Computed values

Compound	Space group	Functional	Energy of formation [eV/atom]
WNiBa2O6	Fm-3m	r2SCAN+U	-2.62
IrY5	C2/m	r²SCAN	-0.30
Pd2Se3	R-3c	r²SCAN	-0.29
Sn4NiBa3	Pmmn	r²SCAN	-0.57
ZnCuSr	P-6m2	r²SCAN	-0.14
MnTlFrCl4	P21/m	r2SCAN+U+rVV10	-1.68
Au5AgLa6	Immm	r²SCAN	-0.74
Tl5U2Br12	C2/m	r2SCAN+U	-1.26